When ordered MgSn0.75Ge0.25As2 in P1, no. 1 is calculated with LDA (remark: doubtful: it includes the strain energy of another functional's geometry), the ΔE_f is -0.25 eV per atom.